Calculations on a Zn atom (bonded to 4 O; 3.28 Å from the defect) at an O vacancy holding one H (charge +1; as H on metal; the missing O was bonded to 1 Ga and 3 Zn; nearest metals Zn at 1.8 Å, Zn at 1.8 Å, Zn at 2.2 Å, Ga at 2.7 Å and Zn at 3.3 Å) in amorphous In-Ga-Zn-O (In:Ga:Zn = 1:1:2) with HSE06 on r²SCAN geometries (remark: such values missed their lab check; a learned potential made the glass) yield a quadrupole coupling C_Q of ⁶⁷Zn of -23.1 MHz. With r²SCAN on r²SCAN+rVV10 geometries, we obtain for the adsorbed product of the step O-H* + AlMe2(OiPr) → O-AlMe(OiPr)* + CH4 on amorphous HfO2 bearing 6.7 OH groups per square nanometer (at a coverage of 0.84/nm²) (remark: one small patch, and a learned potential made the glass; the product may have lower forms) a shift of the vacuum level by the adsorbate (relative to the adsorbate-free surface) of 0.09 eV. Calculations on C substituting for O in alpha-Al2O3 (space group R-3c) (net magnetization 1 μB (q = -1), 0 μB (q = -2), metastable geometry for q = -2) with DFT (r2SCAN) (remark: this method missed its lab check) yield a transition level above valence band (-1/-2) of 4.88 eV and a transition level below conduction band (-1/-2) of 2.27 eV. With DFT-PBEsol, we obtain for perovskite SrZrO3 with 1 Zn for Zr and 2 La for Sr in 8 formula units (lowest arrangement found, stress-free, space group P1, pseudocubic axes a ≤ b ≤ c) (remark: not checked against measurements) a lattice constant a of 4.070 Å, a lattice constant b of 4.080 Å, a lattice constant c of 4.081 Å, a volume per formula unit of 67.76 Å³, a mean bond angle at the anions that join octahedra of 152.8 degrees and a largest deviation of a cell angle from 90° of 0.9 degrees.